Relaxed structures from a DFT study of the reaction CH3* + H* → CH4(g) (recombinative desorption) at two bonded surface atoms (Ga-CH3 and Bi-H) on otherwise clean GaAs(110)

They can include metastable forms and reference structures, such as a clean host or a free molecule. Learned potentials proposed many of the starting structures, and made any amorphous part.

A slab (As29BiCGa30H16), relaxed in r2SCAN+rVV10 with the first 24 atoms held:
77
Lattice="11.9806 0 0 0 11.2954 0 0 0 25" pbc="T T F"
H 0 0.529 6.033
H 3.994 0.529 6.033
H 7.987 0.529 6.033
H 1.997 3.73 6
H 5.99 3.73 6
H 9.984 3.73 6
H 0 6.176 6.033
H 3.994 6.176 6.033
H 7.987 6.176 6.033
H 1.997 9.378 6
H 5.99 9.378 6
H 9.984 9.378 6
As 0 1.412 7.282
As 3.994 1.412 7.282
As 7.987 1.412 7.282
Ga 1.997 2.824 7.282
Ga 5.99 2.824 7.282
Ga 9.984 2.824 7.282
As 0 7.06 7.282
As 3.994 7.06 7.282
As 7.987 7.06 7.282
Ga 1.997 8.472 7.282
Ga 5.99 8.472 7.282
Ga 9.984 8.472 7.282
Ga 4.004 5.571 9.245
Ga 7.981 5.565 9.234
Ga 11.977 5.569 9.235
Ga 0.003 11.219 9.241
Ga 3.995 11.221 9.235
Ga 7.981 11.224 9.241
As 5.99 4.147 9.315
As 2 4.166 9.288
As 9.983 4.16 9.29
As 2.001 9.804 9.296
As 5.988 9.805 9.295
As 9.981 9.818 9.283
As 3.998 1.333 11.248
As 7.996 6.96 11.25
As 11.966 6.97 11.246
Ga 9.979 8.398 11.246
As 7.989 1.325 11.261
As 11.979 1.326 11.261
Ga 1.993 2.742 11.253
Ga 6.004 2.747 11.318
Ga 9.981 2.749 11.267
As 3.999 6.939 11.288
Ga 1.998 8.364 11.257
Ga 5.996 8.367 11.255
As 1.977 4.204 13.232
As 1.984 9.81 13.241
As 6.01 9.817 13.236
As 9.968 9.842 13.228
Ga 3.995 11.185 13.233
As 6.014 4.112 13.347
As 9.971 4.167 13.274
Ga 7.961 5.599 13.311
Ga 11.955 5.613 13.307
Ga 11.974 11.239 13.307
Ga 7.978 11.29 13.335
Ga 4.039 5.569 13.373
Ga 9.972 2.309 14.825
Ga 1.993 7.985 14.812
Ga 5.996 7.997 14.814
Ga 9.992 8.018 14.79
Ga 1.741 2.466 14.865
As 8.047 1.097 15.509
As 11.915 1.097 15.508
Bi 4.114 1.457 15.451
Ga 6.489 2.94 15.482
As 3.994 6.825 15.501
As 8.006 6.83 15.46
As 11.971 6.808 15.471
H 3.716 0.187 16.646
H 5.582 4.705 17.121
C 6.388 3.972 17.151
H 7.331 4.49 17.325
H 6.211 3.271 17.969

A slab (As29BiGa30H12), relaxed in r2SCAN+rVV10 with the first 24 atoms held:
72
Lattice="11.9806 0 0 0 11.2954 0 0 0 25" pbc="T T F"
H 0 0.529 6.033
H 3.994 0.529 6.033
H 7.987 0.529 6.033
H 1.997 3.73 6
H 5.99 3.73 6
H 9.984 3.73 6
H 0 6.176 6.033
H 3.994 6.176 6.033
H 7.987 6.176 6.033
H 1.997 9.378 6
H 5.99 9.378 6
H 9.984 9.378 6
As 0 1.412 7.282
As 3.994 1.412 7.282
As 7.987 1.412 7.282
Ga 1.997 2.824 7.282
Ga 5.99 2.824 7.282
Ga 9.984 2.824 7.282
As 0 7.06 7.282
As 3.994 7.06 7.282
As 7.987 7.06 7.282
Ga 1.997 8.472 7.282
Ga 5.99 8.472 7.282
Ga 9.984 8.472 7.282
Ga 0.001 5.571 9.239
Ga 3.993 5.574 9.244
Ga 7.986 5.571 9.239
Ga 0.002 11.222 9.242
Ga 7.985 11.222 9.241
As 1.999 4.158 9.294
As 5.988 4.159 9.294
As 9.984 4.162 9.288
As 1.999 9.81 9.292
As 5.988 9.81 9.292
As 9.984 9.813 9.288
Ga 3.993 11.226 9.252
As 3.994 1.317 11.289
As 7.989 1.316 11.266
As 11.979 1.316 11.266
Ga 1.994 2.736 11.265
Ga 5.993 2.736 11.265
Ga 9.984 2.74 11.254
As 3.994 6.959 11.274
As 7.99 6.968 11.256
As 11.978 6.968 11.256
Ga 1.996 8.383 11.257
Ga 5.991 8.383 11.257
Ga 9.984 8.391 11.253
As 9.984 4.182 13.241
As 1.992 9.818 13.249
As 5.995 9.818 13.248
As 9.984 9.818 13.248
As 1.986 4.176 13.252
As 6.001 4.176 13.252
Ga 3.994 5.587 13.344
Ga 7.99 5.605 13.318
Ga 11.979 5.605 13.318
Ga 7.99 11.245 13.331
Ga 11.978 11.245 13.331
Ga 3.994 11.234 13.353
Ga 9.984 2.346 14.793
Ga 1.994 7.988 14.817
Ga 5.993 7.988 14.817
Ga 9.984 7.991 14.819
Ga 1.902 2.416 14.896
Ga 6.085 2.416 14.895
As 8.033 1.151 15.487
As 11.934 1.151 15.487
As 3.994 6.806 15.493
As 7.989 6.797 15.483
As 11.979 6.797 15.482
Bi 3.994 1.083 15.868
